- (101) face of alpha-cristobalite SiO2 carrying 4.9 hydroxyls per square nanometre as single silanols, Sr atom (bonded to 10 C, and to 2 O of the surface) of intact adsorbed Sr(C5Me5)2, coverage 0.61 per nm²: HSE06 ΔSCF on r2SCAN+rVV10 geometries (remark: its lab check passed, but had no case like this; its calibration, in a metal, may not carry over; at best metastable, as a reacted form is lower) Sr 3d5/2 core-level binding energy (CLBE, from the surface's pre-adsorption vacuum level, aligned to one measured peak) 138.49 eV